First-principles data

Calculations on AlMe2(OiPr) adsorbed on Si(100)-(2×1), with one H on each dimer atom (coverage 0.85 per nm², reacted: its O on 1 Si, its Al on 1 Si, inserted into a surface bond, and in the surface 1 Si-Si bond opened) with rev-vdW-DF2//r²SCAN+rVV10 (remark: not checked against measurements; counts from the monomer, though the vapour can be largely dimers; other products may be lower) yield a reactive adsorption energy from the gas (negative if exothermic) of -0.91 eV. With HSE06-D3//r²SCAN+rVV10, we obtain for CF$_2$ on the α-cristobalite SiO$_2$(101) facet with 4.9 F atoms per nm² (coverage 0.61 per nm², reacted: CF3 (with F from the surface, on Si)) (remark: not checked against measurements; other products may be lower) a reactive adsorption energy from the gas (negative if exothermic) of -0.88 eV.